With r²SCAN, we obtain for a Ga dangling bond (backed by two As and one O) with added OH near the interface of Al2O3 on Ga-terminated GaAs(001) (within GaAs at 0.5 Å from interface 2, formed by Al2O3 and the lower GaAs(001) surface ending in a cation plane) (remark: one site in one model; the site was built around H, so may be tight; a lower structure may be missing; not checked against measurements) a passivation reaction energy (negative if exothermic) exchanging atoms with O2 molecules and H2 molecules (Fermi level at mid-gap of GaAs) of -3.77 eV and a passivation reaction energy (negative if exothermic) from H2O, releasing 1/2 H2 (Fermi level at mid-gap of GaAs) of -1.28 eV.